DFT results

| formula | case | functional | shortest titanium-aluminum distance [Å] | shortest titanium-nickel distance [Å] | Q$_{Bader}$ of solute Ti [e] | GB expansion along the plane normal, referenced to the clean GB [Å] |
|---|---|---|---|---|---|---|
| Ti substituting for Ni at the Σ3 (112)[1-10] symmetric tilt grain boundary in CsCl-type NiAl | 1.24 solute atoms per nm² | r2SCAN | 2.52 | 2.72 | 0.97 | 0.06 |